Computed values

[r²SCAN] Y₂Pt₄InGa (P3̄m1, no. 164): unit-cell parameter a = 4.446 Å, cell length c = 9.094 Å
[r²SCAN] hexagonal La₂O₃ (P3̄m1, no. 164), Si_O defect (6-fold site), doped with 16.7% silicon: unit-cell parameter a = 3.942 Å, cell length c = 7.070 Å, mean dopant–neighbour distance over the 6 closest atoms = 3.348 Å, ΔV/V (per-atom volumes) = 16.19 %
[GGA-PBEsol] Fe₂Al (P3̄m1, no. 164): unit-cell parameter a = 4.005 Å, cell length c = 2.545 Å, theoretical density = 6.514 g/cm³, mean NN distance = 2.431 Å, shortest interatomic contact = 2.393 Å
[GGA-PBEsol] CuAu₂Te₄ (C2/m, no. 12): unit-cell parameter a = 12.85 Å, b-axis length = 4.246 Å, cell length c = 7.374 Å
[r²SCAN] Si₃C₄ (Imm2, no. 44), N_C defect (site 6 of 8), doped with 12.5% nitrogen: unit-cell parameter a = 2.883 Å, b-axis length = 3.007 Å, cell length c = 31.45 Å, mean dopant–neighbour distance over the 4 closest atoms = 2.022 Å, ΔV/V (per-atom volumes) = -0.714 %
[r²SCAN] La₄BiAsSe₂ (P2/m, no. 10), Pb_Bi defect, doped with 25% lead: unit-cell parameter a = 7.647 Å, b-axis length = 4.444 Å, cell length c = 7.729 Å, mean dopant–neighbour distance over the 6 closest atoms = 3.173 Å, ΔV/V (per-atom volumes) = 0.097 %
[r²SCAN] ordered In₀.₅Al₀.₅P (Aem2, no. 39), Sn_In defect (site 1 of 2), substituted fraction x = 1/8: unit-cell parameter a = 8.108 Å, b-axis length = 8.023 Å, cell length c = 11.30 Å, mean dopant–neighbour distance over the 4 closest atoms = 2.582 Å, ΔV/V (per-atom volumes) = 0.132 %
[r²SCAN] Ir₅Sn₇ (I4mm, no. 107), Co_Ir defect (9-fold site), substituted fraction x = 1/15: unit-cell parameter a = 8.556 Å, cell length c = 6.474 Å, mean dopant–neighbour distance over the 9 closest atoms = 2.708 Å, ΔV/V (per-atom volumes) = -0.937 %